Calculated properties

formula, space group, system, functional, result
rhombohedral TiMg₂GeO₆, "R3, #146", -, B3LYP+D3(BJ), calculated band gap 5.11 eV
chromium thiobromide (CrSBr), -, ultrathin sheet, WC, magnetic moment 1.00 μB per atom